1. Pb2HfTiO6 [P4mm], -2% biaxial strain in the (001) plane: SCAN (remark: doubtful) average electron effective mass 1.06 m_0
2. fluorite magnesium fluoride [Fm-3m, cubic], -1% uniaxial deformation along [110]: DFT-PBE (remark: doubtful) harmonic mean of the directional hole effective masses 2.027 m_0
3. TaSiC2 [P63mc]: PW91 V/N 12.5 A^3/atom
4. InAl3As4 [P-43m, cubic], +1% uniaxial deformation along [110]: DFT-PBE energy relative to the unstrained structure 0.698 meV atom⁻¹, tension-positive uniaxial stress 0.911 GPa
5. Al4AsSb3 [Cmmm]: DFT-PBEsol V/N 20.6 A^3/atom
6. AgSe3 [P4/mmm, tetragonal]: DFT-PBE formation energy from the elements 0.13 eV per atom
7. SnCu2Ag [Pmm2, orthorhombic], -1.5% uniaxial deformation along [001]: DFT-PBEsol energy relative to the unstrained structure 0.779 meV atom⁻¹, tension-positive uniaxial stress -1.168 GPa
8. PdCoGe2 [P21, monoclinic]: DFT-PBE V/N 14.6 A^3/atom
9. 2H-silicon carbide [P63mc, hexagonal], -1.5% uniaxial deformation along [11-20]: DFT (LDA) energy relative to the unstrained structure 3.680 meV atom⁻¹, tension-positive uniaxial stress -7.871 GPa
10. perovskite calcium manganite [Pnma, orthorhombic]: PW91 (remark: not the ground state; doubtful: it includes the strain energy of another functional's geometry) energy relative to the P63/mmc phase -76.03 meV atom⁻¹
11. magnesium hafnate (MgHfO3) [Cmce, orthorhombic]: LAK harmonic mean of the directional hole effective masses 1.465 m_0
12. cubic cesium silver indium chloride, external pressure of 1.5 GPa: DFT-PBE (remark: doubtful) relative permittivity ε_r (electronic contribution, averaged over directions) 3.786, static refractive index n(0) averaged over directions 1.946